We ran LDA on Os in P63/mmc (+3% biaxial strain in the (11-20) plane) and found that its electronic density of states near the Fermi level (within about 0.2 eV) is 0.635 states/eV per atom, its mean Fermi velocity ⟨v<sub>F</sub>⟩ is 7.600 10⁵ m/s, its E<sub>strained</sub> − E<sub>unstrained</sub> is 69.63 meV atom⁻¹ and its mean in-plane normal stress in the tension-positive convention is 25.53 GPa.